| Formula | Space group | Theory | Remark | Adsorption energy of C by RPBE [eV] |
|---|---|---|---|---|
| AlGa7Sb8(110) surface | F-43m | RPBE | relaxed again to a volume 9% larger than its try's | 4.02 |